First-principles data

According to r²SCAN+rVV10, Hf(OtBu)4 adsorbed on Ru(0001), with a quarter layer of O in hcp hollows (2×2) (undissociated, 0.57 molecules/nm²) (remark: a bond of the surface opens) has a shortest O-Ru bond length between adsorbate and surface of 2.23 Å, a shortest Hf-O bond length between adsorbate and surface of 2.17 Å, a largest-magnitude change in Hf-O bond length on adsorption (signed) of 0.286 Å, a largest-magnitude change in C-O bond length on adsorption (signed) of 0.056 Å and a largest-magnitude change in C-H bond length on adsorption (signed) of 0.020 Å.